Computed values

PBEsol run on Si: silicon with 3 Ag and 1 H added, structure a736f1 finished: energy relative to the starting structure = -1.32 eV